Computed values

CCSD(T)//ωB97X-D3(BJ) predicts that the gas-phase ion-pair formation e⁻ + Si(tBu)F3 → Si(tBu)F2⁺ + F⁻ + e⁻ (remark: not checked against measurements) has an E_th (thermochemical, 0 K) of 11.03 eV.
r²SCAN gives an In atom (bonded to 5 O; 3.54 Å from the defect) at interstitial H (charge -1; as a hydroxyl; nearest metals Ga at 2.4 Å, In at 2.4 Å, In at 2.5 Å, In at 2.7 Å and In at 3.5 Å) in amorphous In-Ga oxide (In:Ga = 3:1) (remark: not checked against measurements; a learned potential made the glass; metals trap two of the electrons, and in HSE06 such forms are almost never as stable as charge +1; includes a lasting rearrangement of the glass; without the cell's charged background, about 0.2 eV higher per unit of positive charge; with the core hole its sign may differ) an initial-state ΔBE(In 1s) vs. the In mean in the defect-free film of 0.04 eV and an initial-state In 1s core-level binding energy shift relative to the same atom in the defect-free structure of 0.07 eV.
PBEsol ΔSCF on r²SCAN+rVV10 geometries predicts that a surface Si atom (bonded to 3 C, and to F of the adsorbate; 0.1 Å below the adsorbate-free surface's top heavy atom) beside reacted F2 (split into F (on Si) and HF (with H from the slab, with no bond to the surface)) on (0001)-oriented 4H-SiC with all top-layer Si atoms capped 1:1 by H (at a coverage of 1.02/nm²) (remark: other products may be lower) has an E_B(Si 2p3/2) (adsorbate-free surface E_vac = 0, calibrated to one experimental line) of 106.34 eV and a ΔE_B(Si 2p3/2) relative to the substrate line of 0.76 eV.
rev-vdW-DF2 gives a 6-atom Re cluster on Si(111), with one CH3 on each top Si atom (lowest form found, unreacted with the surface) (remark: the same calculation in r2SCAN+rVV10 missed its lab check) a formation energy per metal atom (reference: bulk metal) of 3.50 eV and a binding energy per atom relative to free atoms (positive = bound) of 4.58 eV.
TASK gives a Ga vacancy with added 2 H near the interface of pseudomorphic Al0.25Ga0.75N on GaN(0001) (4.2 Å into the Al0.25Ga0.75N from interface 1, the Ga face, (0001), of GaN against Al0.25Ga0.75N) (remark: one site in one model; a broken-symmetry spin state; the same calculation in HSE06 missed its lab check) an energy of the +1/0 transition level relative to the valence-band edge of GaN of 0.06 eV.
HISS predicts that a •N≡Si2Ga center near the Si3N4 interface with polar Al0.25Ga0.75N surfaces (1.5 Å into the amorphous Si3N4 from interface 1, the metal face, (0001), of Al0.25Ga0.75N against Si3N4, total charge 0, reaction: N-H + H′2 → N-H′ + HH′) (remark: one path at one site in one model; not checked against measurements) has a forward activation energy of 1.61 eV, a barrier height for the reverse reaction of 1.61 eV and an E_FS − E_IS of 0.00 eV.
r²SCAN predicts that a substitutional Ir impurity at the Ga site in GaN (lowest-energy configuration for each charge state) (remark: not checked against measurements) has a V_rel (q = +2, E_F = VBM) of 5.6 Å^3, a relaxation volume for q = +2, E_F at the CBM of 17.0 Å^3, a linear strain dependence of the formation energy under in-plane biaxial tension on (001), defect charge +2, Fermi level pinned at the valence band edge of -178 meV/% and a strain derivative of the defect formation energy under uniaxial tension along [100], charge state +2, Fermi level at the VBM of -60 meV/%.
ωB97M-V//ωB97X-D3(BJ) (ωB97X-V for some structures) predicts that the gas-phase oxidative addition of N2H4 to NiCl2 to form Ni(NH2)2Cl2 (remark: this method missed its lab check on transition metals' reaction enthalpies; spin-contaminated; a species has a lower, rearranged form; the path may end in a higher isomer of the product) has a reaction enthalpy ΔH_r (298 K) of 52.2 kJ/mol, a ΔG_r at 1 bar and 100 °C of 113.1 kJ/mol, a ΔG_r at 1 bar and 200 °C of 128.5 kJ/mol, a ΔG_r at 1 bar and 300 °C of 143.3 kJ/mol and a ΔG_r at 1 bar and 400 °C of 157.6 kJ/mol.
r²SCAN gives cubic ScN (Fm-3m) ((110)[1-10] shear loading, all other σ_ij = 0) a G (small strain) of 152 GPa.
r²SCAN gives Hf-doped GaAs (F-43m, 6.9×10²⁰ cm⁻³, 3.12% of Ga sites substituted) (neutral dopants in a periodic supercell, undoped r2SCAN lattice parameters) (remark: the same calculation in HSE06 missed its lab check; dopant states pin the Fermi level, so the carrier count is an estimate) a Δm*_opt/m*_opt due to SOC (rigid-band undoped host, same electron count) of -1 %.
harmonic transition-state theory on rev-vdW-DF2 gives the dissociation of Al(CH3CH(CH2)CH3)3Cl* into Al(CH3CH(CH2)CH3)2Cl* and CH3CH(CH2)CH3* on Al/Ru-terminated RuAl(110) (remark: this method missed its lab check on barriers; a lower path, on which other bonds change too, may exist) a log10(k_f/s⁻¹) at 200 °C of 6.6, a log10(k_f/s⁻¹) at 300 °C of 7.8, a log10(k_f/s⁻¹) at 400 °C of 8.7 and a log10 of the site-normalized backward rate constant in s⁻¹ at unit coverages, 300 °C of -4.5.
DD-r²SCAN predicts that Be on In's site next to P on In's site in zinc-blende InP (F-43m) (in its lowest form at each charge) has a lowest eigenvalue of the elastic dipole tensor in charge state +1, with the Fermi level at the VBM (positive for lattice expansion) of -17.5 eV, a median eigenvalue of P_ij for q = +1 and E_F = E_v (positive = lattice expansion) of -17.3 eV and an elastic dipole tensor, max. principal value (q = +1, E_F at VBM, > 0 for expansion) of -15.9 eV.
HSE06 predicts that a substitutional Ca impurity at the Al site neighboring a substitutional Ga impurity at the Al site in α-Al2O3 (0 charge state, S = 1/2, symmetry close to C1) has a spin population summed over all Al atoms of -0.01 electrons, a spin population summed over all Ca atoms of 0.01 electrons, a spin population summed over all Ga atoms of -0.01 electrons and a spin population summed over all O atoms of 1.01 electrons.
r²SCAN+rVV10 gives clean CoSi2(111) (Si-Co-Si trilayer at the surface) after uptake of 16.4 S/nm² (lateral cell area of 1.10 nm²) (remark: a rebuilt layer, which a real surface needn't reach) an electronic work function of 5.35 eV and a work-function difference, modified minus unmodified surface of 0.02 eV.
r²SCAN on HSE06 geometries gives a substitutional Sc impurity at the Hf site neighboring a substitutional Sc impurity at the Hf site in monoclinic HfO2 (charge -1, spin 1/2, about C1 symmetry, nucleus: Sc with 7 O at 2.06 to 2.26 Å, part of the defect, 2.14 Å from the atom with the most spin) (remark: not checked against measurements; this charge is never the stable one) a ⁴⁵Sc quadrupolar coupling constant C_Q of -4.27 MHz.
HSE06 on r²SCAN geometries gives O_C at a 60-degree perfect dislocation in cubic C (Fd-3m) (Burgers vector 1/2⟨110⟩, line along ⟨110⟩, glide plane (111), core structure: glide set, with a 5/7 ring and its core atoms paired along the line, one defect per 10.1 Å of line) (remark: not checked against measurements) a stable q (core site, E_F − E_V = E_g/2) of 0.00 e, a most stable charge state in the bulk with the Fermi level at mid-gap of 0.00 e, a Fermi level above the bulk VBM at which the defect at the core changes between charge states +1 and 0 of 1.39 eV, a Fermi level above the bulk VBM at which the defect at the core changes between charge states 0 and -1 of 3.42 eV, a charge transition level ε(+2/+1) in the bulk, relative to the VBM of 0.30 eV and a charge transition level ε(+1/0) in the bulk, relative to the VBM of 2.06 eV.